First-principles data

Task: estimate the r2SCAN+D4+SOC result for Hg replacing Ga (HgGa) (site 3 of 6) in Ga$_{6}$AlP$_{6}$As (R3m) (1 in 18) (remark: doubtful: it includes the strain energy of another functional's geometry).
Answer: substitution energy 1.94 eV

Q: What does WC give for Li substituting for Ta in Ba2LaTaO6 (R-3) (1 in 4) (remark: doubtful: it includes the strain energy of another functional's geometry)?
A: The substitution energy is 12.59 eV.

Q: What does r²SCAN give for Sb replacing S (SbS) (site 4 of 4) in Hg$_{2}$ZnS$_{2}$Se (Cm) (1 in 12)?
A: The substitution energy is 2.16 eV.

Q: What does MACE-MPA-0+D3(BJ) (machine-learned potential) give for Y replacing Ba (YBa) in BaH$_{5}$O$_{3}$Cl (P4/nmm) (1 in 4)?
A: The substitution energy is -0.36 eV.

Q: What does PET-OMat-S (machine-learned potential) give for As substituting for N in rock-salt HfN (Fm-3m) (1 in 27)?
A: The substitution energy is 5.10 eV.

Q: What does PET-MAD-S 1.6 (machine-learned potential) give for As replacing Ge (AsGe) in Pd$_{7}$InGe$_{2}$ (Fmmm) (1 in 6)?
A: The substitution energy is 0.20 eV.

Q: What does MACE-MPA-0 (machine-learned potential) give for Bi replacing Zr (BiZr) in Sr$_{2}$ZrPbO$_{6}$ (P2$_{1}$/c) (1 in 4)?
A: The substitution energy is 7.06 eV.

Task: estimate the r2SCAN+SOC result for Ta replacing Nb (Ta$_\text{Nb}$) in TiNbV$_{4}$ (F$\bar{4}$3m) (1 in 4).
Answer: substitution energy -0.18 eV

Task: estimate the PBEsol result for Mo replacing vanadium (Mo$_\text{V}$) in VRuRhZn (F$\bar{4}$3m) (1 in 8).
Answer: substitution energy 1.17 eV

Task: estimate the r²SCAN result for Zn replacing Co (ZnCo) (site 1 of 2) in Fe$_{5}$Co$_{3}$B$_{8}$ (Cm) (1 in 6) (remark: doubtful).
Answer: substitution energy 1.62 eV

Q: What does vdW-DF-C09 give for Re replacing Hf (ReHf) in rock-salt HfC (1 in 16) (remark: doubtful: it includes the strain energy of another functional's geometry)?
A: The substitution energy is 3.25 eV.

Task: estimate the PET-OMat-S (machine-learned potential) result for Ba replacing Cs (BaCs) (next to 6 H) in Cs$_{3}$H$_{2}$Br (P$\bar{3}$m1) (1 in 12).
Answer: substitution energy 0.05 eV

Q: What does r²SCAN give for Pd replacing vanadium (Pd$_\text{V}$) in L12 VCo$_{3}$ (1 in 8)?
A: The substitution energy is 2.87 eV.

Q: What does LDA give for Te substituting for As in ZnIn2SnAs4 (I-42m) (1 in 16) (remark: doubtful: it includes the strain energy of another functional's geometry)?
A: The substitution energy is 0.35 eV.

Q: What does HSE06 give for S replacing O (SO) in YAuOSe (Cmme) (1 in 8) (remark: doubtful: it includes the strain energy of another functional's geometry)?
A: The substitution energy is 4.40 eV.

Q: What does r²SCAN give for Zn replacing Si (ZnSi) in Sc$_{4}$SiAsS$_{2}$ (P2/m) (1 in 4)?
A: The substitution energy is 1.49 eV.